r²SCAN+rVV10 predicts that the reaction O-H* + Hf(NEtMe)4 → O-Hf(NEtMe)3* + HNEtMe (Hf(NEtMe)4 = tetrakis(ethylmethylamido)hafnium) at a full inhibitor layer of acetic acid (bound by AcOH + OH* → C2H3O2* + H2O; 6.7 per nm²), less one molecule per cell, on amorphous HfO2 film surface with an areal OH density of 6.7/nm² (1.19 nm² periodic slab model) (remark: not checked against measurements; a surface atom is drawn up, over an unknown barrier; from a constrained structure, not a true saddle; one patch of a glass that a learned potential made; the true top may be higher) has a saddle-point energy relative to the isolated reactants of 0.03 eV and a transition-state energy difference between the inhibited and uninhibited surfaces (inhibited − uninhibited, each at its best site) of 2.19 eV.
r²SCAN+rVV10 predicts that the reaction [C5H6O2]H* + Hf(NEtMe)4 → [C5H6O2]Hf(NEtMe)3* + HNEtMe (Hf(NEtMe)4 = tetrakis(ethylmethylamido)hafnium) at a full inhibitor layer of acetylacetone (enol) (bound by Hacac → C5H7O2* + ½ H2; 2.5 per nm²), less one molecule per cell, on bare Ru(0001) (1.57 nm² cell) (remark: not checked against measurements) has a saddle-point energy relative to the isolated reactants of -1.05 eV, a transition-state energy relative to the adsorbed state of 0.34 eV, a reaction energy from the separated reactants to the adsorbed products of -1.89 eV and a reaction energy from the separated reactants to the separated products of -1.81 eV.
optB88-vdW//r²SCAN+rVV10 gives the reaction O-[C6H15Si]* + HfCp(NMe2)3 → O-Hf(C5H5)(NMe2)2* + [C6H15Si]NMe2 (HfCp(NMe2)3 = (cyclopentadienyl)tris(dimethylamido)hafnium) at a full inhibitor layer of butyl(dimethylamino)dimethylsilane (bound by SiMe2(nBu)(NMe2) + H* → SiC6H15* + C2H7N; 2.1 per nm²) on amorphous SiO2 with 4.1 OH per nm² (1.45 nm² cell) (remark: not checked against measurements; a higher saddle may lie on the way; from a constrained structure, not a true saddle; one patch of a glass that a learned potential made; the slab has a lower form) a saddle-point energy relative to the isolated reactants of 2.10 eV and a transition-state energy relative to the adsorbed state of 3.20 eV.
PBE0-D3(BJ) on r²SCAN+rVV10 geometries predicts that the reaction Si-H + HF → Si-F + H2 of one molecule with one Si-H bond in amorphous hydrogenated silicon carbonitride (a-SiCN:H) containing 39 at.% hydrogen (Si36N22C28H54 model) (for a single site chosen for its low-energy transition state, bond length 1.5 Å, the Si under attack bound to 1 H, 2 N and 1 C and the departing H to 1 Si) (remark: barely checked against measurements; the glass is a bond-switching model; probably about 0.2 eV too low, to judge by coupled cluster on molecules; the highest of 2 saddles) has a relative TS energy ΔE_TS (w.r.t. the gas-phase reactant and guest-free glass) of 0.84 eV and an E_TS − E(lowest state of the molecule beside the bond) of 1.15 eV.
r²SCAN+rVV10 gives the reaction O-[C4H12NSi]* + MoO2Cl2 → O-MoOCl2(O[C4H12NSi])* at a full inhibitor layer of bis(dimethylamino)dimethylsilane (bound by SiMe2(NMe2)2 + H* → SiC4H12N* + C2H7N; 1.8 per nm²) on amorphous Al2O3 film surface with an areal OH density of 7.2/nm² (1.11 nm² periodic slab model) (remark: not checked against measurements; one patch of a glass that a learned potential made; the slab has a lower form) a saddle-point energy relative to the isolated reactants of 0.60 eV, a transition-state energy relative to the adsorbed state of 2.10 eV and a reaction energy from the separated reactants to the adsorbed products of -1.02 eV.
rev-vdW-DF2//r²SCAN+rVV10 gives the reaction RuCpEt(CO)2 → Ru(C5H5)Et(CO)* + CO (RuCpEt(CO)2 = dicarbonyl(cyclopentadienyl)(ethyl)ruthenium) at a full inhibitor layer of acetic acid (bound by AcOH + NH2* → C2H3O2* + NH3; 4.3 per nm²), less one molecule per cell, on amorphous Si3N4 with surface densities of 4.3 NH2 and 4.3 NH per nm² (1.16 nm² periodic slab model) (remark: not checked against measurements; an unconfirmed saddle; its edge-sharing tetrahedra may be unusually reactive; one patch of a glass that a learned potential made; the slab has a lower form) a saddle-point energy relative to the isolated reactants of 1.72 eV, a transition-state energy relative to the adsorbed state of 2.44 eV and a transition-state energy difference between the inhibited and uninhibited surfaces (inhibited − uninhibited, each at its best site) of 0.26 eV.
optB88-vdW//r²SCAN+rVV10 predicts that the reaction HfCpCl3 → Hf(C5H5)Cl2* + Cl* (HfCpCl3 = trichloro(cyclopentadienyl)hafnium) at a full inhibitor layer of aniline (bound by aniline → C6H6N* + ½ H2; 2.0 per nm²) on W(110) (clean surface) (1.48 nm² periodic slab model) (remark: not checked against measurements; from a constrained structure, not a true saddle) has a saddle-point energy relative to the isolated reactants of -0.82 eV.
optB88-vdW//r²SCAN+rVV10 predicts that the reaction [C6H5S]* + Hf(NMe2)4 → NMe2* + [C6H5S]Hf(NMe2)3 (Hf(NMe2)4 = tetrakis(dimethylamido)hafnium) at a full inhibitor layer of benzenethiol (bound by PhSH → C6H5S* + ½ H2; 5.4 per nm²) on Cu(111) (clean surface) (1.48 nm² periodic slab model) (remark: not checked against measurements; a lower path may exist; an inhibitor lifts off the surface, over an unknown barrier; from a constrained structure, not a true saddle) has a saddle-point energy relative to the isolated reactants of 9.98 eV and a transition-state energy relative to the adsorbed state of 10.87 eV.
optB88-vdW//r²SCAN+rVV10 gives the reaction Mo(C6H6)2 → C12H11Mo* + H* (by C-H scission, on the surface's metal atoms) on bare TiN(100) slab (1.16 nm² periodic slab model) (remark: r2SCAN+rVV10 missed its lab check on barriers; a structure isn't fully relaxed) a saddle-point energy relative to the isolated reactants of 0.31 eV.
r²SCAN+rVV10 predicts that the reaction C2H3O2* + H2O → AcOH + OH* at a full inhibitor layer of acetic acid (bound by AcOH + OH* → C2H3O2* + H2O; 3.9 per nm²) on amorphous Ta2O5 with 4.7 OH per nm² (1.27 nm² cell) (remark: this method missed its lab check on layers' densities and losses; one patch of a glass that a learned potential made; the reference surface relaxed to a lower form; the slab has a lower form) has a saddle-point energy relative to the isolated reactants of -0.85 eV, a reaction energy from the separated reactants to the adsorbed products of -0.85 eV, a reaction energy from the separated reactants to the separated products of 0.61 eV and a product desorption energy of 1.47 eV.
r²SCAN+rVV10 gives the reaction MoO2Cl2 → MoO2Cl2* (between the inhibitors) at a full inhibitor layer of ethanethiol (bound by EtSH → C2H5S* + ½ H2; 5.9 per nm²) on Mo(110) (clean surface) (1.54 nm² periodic slab model) (remark: not checked against measurements; the inhibitors move aside, over an unknown barrier; the top may be a constrained point on the way into the layer) a saddle-point energy relative to the isolated reactants of -0.48 eV.